First-principles data

Ba₂CuGeSi₂ in Fmmm, neutral missing Si atom (v_{Si}), 24-atom cell, from the pure elements / r2SCAN meta-GGA / energy of formation: 1.94 eV